Computed values

ordered Mg₀.₂₅Zn₀.₇₅Se in P-4m2 (constrained to the MgZn₃S₄ lattice) was studied in r2SCAN+D3(BJ), where its calculated VBM–CBM gap equals 2.79 eV.
ZnGePAs in R3m (at 1 GPa) was studied in OFR2, where its electronic density of states near the Fermi level (within about 0.2 eV) equals 0.061 states/eV per atom.
Within PBEsol, ZnCo2Ga in Fm-3m (remark: doubtful: the average over energy may be far from the value at the Fermi level itself, and can even change the other way) is found to have an electronic density of states near the Fermi level (within about 0.2 eV) of 0.590 states/eV per atom.
Within SevenNet-l3i5 (machine-learned potential), NbTi₃Si₄ in Pm is found to have an E_form of -0.75 eV atom⁻¹.
BaMn₂SbAs in I4mm was studied in PBEsol (remark: not the ground state), where its net magnetization equals 0.82 μ_B/atom.
Li2RhSb in F-43m was studied in r2SCAN-L, where its E_form equals -0.57 eV atom⁻¹.
Rb₂NaInI₄ in P2/m was studied in PET-MAD-S 1.6 (machine-learned potential), where its E_form equals -1.46 eV atom⁻¹.
Within AK13, LiAl2TaO6 in Pnnm is found to have a calculated Eg (direct) of 4.489 eV.
TiIr₂Zn in P4/mmm was studied in PBEsol, where its electronic density of states near the Fermi level (within about 0.2 eV) equals 0.137 states/eV per atom, its shear modulus (VRH average) equals 96.06 GPa, its VRH Young's modulus equals 255.4 GPa, its elastic constant C11 equals 354.2 GPa, its elastic constant C12 equals 173.4 GPa and its elastic constant C13 equals 222.1 GPa.
Within r2SCANh, rhombohedral potassium niobate (under biaxial strain of -2% in the (0001) plane) is found to have a calculated VBM–CBM gap of 3.37 eV.
Within r2SCAN, ordered Sn₀.₅Ge₁.₅C in P3m1 (+1.6% biaxial strain in (0001), no Poisson relaxation) is found to have an electronic density of states near the Fermi level (within about 0.2 eV) of 0.109 states/eV per atom, an E(ε) − E(0) of 6.502 meV per atom and a mean in-plane stress σ∥ (positive = tensile) of 3.776 GPa.
Within PET-OMAD-S+D3(BJ) (machine-learned potential), Ga₄S₄TeSe in Imm2 is found to have an incompressibility of 31 GPa.
YPd₂Al in P6₃/mmc (at 3 GPa) was studied in LDA, where its electronic density of states near the Fermi level (within about 0.2 eV) equals 0.556 states/eV per atom.
IrAl₅ in Pmmm (under biaxial strain of +2.4% in the (010) plane) was studied in PBEsol, where its lowest zone-centre optic mode frequency (negative when imaginary) equals 109.5 cm⁻¹.
Within r2SCAN+SOC, La₄Ru₄Si₃Ge in I4mm (at 1.5 GPa) is found to have an electronic density of states near the Fermi level (within about 0.4 eV) of 0.653 states/eV per atom.
Within r2SCAN, wurtz-stannite copper zinc silicon sulfide (+1.5% biaxial strain in (001), no Poisson relaxation) is found to have an E(ε) − E(0) of 4.885 meV per atom and a mean in-plane stress σ∥ (positive = tensile) of 2.814 GPa.
Within SOGGA, Ga₅N₂P₃ in Imm2 is found to have an E_form of -0.31 eV atom⁻¹.
Ta₂NbAsN₂ in Amm2 was studied in LDA, where its volume equals 12.6 A^3/atom.
In₂GaP₃ in P3m1 (under biaxial strain of -1.5% in the (0001) plane) was studied in PBEsol, where its volume equals 23.1 A^3/atom.
NaMoTl₂F₆ in Fm-3m (under biaxial strain of +2% in the (111) plane) was studied in LDA (VWN), where its net magnetization equals 0.30 μ_B/atom.
Ca₃Zr₂TiN₆ in C2/m was studied in HSE06 (remark: doubtful), where its CBM effective mass equals 0.32 m₀.
Mg₂SnSe₄ in I-42m (constrained to the Mg₂GeSe₄ lattice) was studied in r2SCAN+SOC, where its calculated VBM–CBM gap equals 2.13 eV.
Within r2SCAN, Au6Cu in P4/mmm is found to have a density of 16.35 g/cm^3, a mean nearest-neighbour (NN) spacing of 2.803 Å, a unit-cell edge length a of 3.967 Å, a c lattice constant of 8.037 Å and an average nearest-neighbor distance at the 12-coordinate Cu site of 2.832 Å.
ZrTaNb in I4mm (constrained to the TiTaNb lattice) was studied in r2SCAN-L, where its electronic density of states near the Fermi level (within about 0.2 eV) equals 1.478 states/eV per atom and its mean magnitude of the group velocity on the Fermi surface equals 3.563 10⁵ m/s.